DFT results

Calculations on the reaction CH3NCCH2* + O* → CH3NCCH* + OH* on Ru(10-11) with RPBE//rev-vdW-DF2 (remark: not checked against measurements) yield a ΔE_rxn (species adsorbed separately) of 0.40 eV.
With rev-vdW-DF2, we obtain for the dissociation of adsorbed SiCl3F into adsorbed SiCl2F and Cl on Mo/Si-terminated tetragonal MoSi2(110) (remark: not checked against measurements) a ΔE_rxn (species adsorbed separately) of -0.37 eV.